Calculations on trigonal Mg3Sb2 with DFT (r2SCAN) yield a formation enthalpy of -0.48 eV atom⁻¹. In experiments on it, the formation enthalpy is -68 kcal/mol, or -0.59 eV/atom.
With DFT (PBEsol), we obtain for monoclinic Zr6CN5 [C2/m, monoclinic] a formation enthalpy of -1.82 eV atom⁻¹.
With SevenNet-l3i5 (machine-learned potential), we obtain for hexagonal Co4MoTi [P-6m2, hexagonal] a formation enthalpy of -0.22 eV atom⁻¹.
Calculations on monoclinic Co3CdCs4F12 [C2, monoclinic] with PBE+U yield a formation enthalpy of -2.67 eV atom⁻¹.